Computed values

In₂AlPAs₂ (space group I4̄m2, no. 119), neutral As antisite on the P site, 30-atom cell, μi = μi(pure element)
functional: HSE06
remark: doubtful: it includes the strain energy of another functional's geometry
E_f: -0.06 eV